formula & space group & case & method & remark & result \\
\hline
Ru (ruthenium metal) & Fm-3m & Ga replacing Ru at the coherent twin interface with (111) twin plane & RPBE on r2SCAN geometries & not checked against measurements; the reference site may not be converged & segregation energy at the site closest to the fault plane (negative = bound) 0.149 eV; E$_{seg}$ at the most stable site near the fault, negative for binding -0.056 eV \\
SiC & P63mc & N on C's site at the triple Shockley stacking fault (5,3) on (0001), 4H polytype, Zhdanov numbers counted towards the Si face, charge +1 & r2SCAN (VASP) & not checked against measurements; uncertain by about 0.01 eV from the potential step across the fault & segregation energy (on the site nearest the fault plane, negative if bound, from the bulk's hexagonal site, from the side of the polar fault on which the guest's energy is lower) 0.238 eV; segregation energy (on the lowest site near the fault, negative if bound, from the bulk's hexagonal site, from the side of the polar fault on which the guest's energy is lower) 0.091 eV \\